Calculations on Be$_4$OSe$_3$ (space group P$\bar{4}$3m, no. 215) (+2% uniaxial strain along [110]) with DFT (r2SCAN) yield a static k value of 10.4.
Calculations on ordered LiTaSe$_{0.5}$S$_{1.5}$ (space group P3m1, no. 156) (-0.75% uniaxial strain along [1-100]) with DFT (PBEsol) yield a static k value of 14.7.